1. TaNb4CN4 [I4mm], (110) surface, 8.8 Å film: r²SCAN surface energy 1.37 J/m2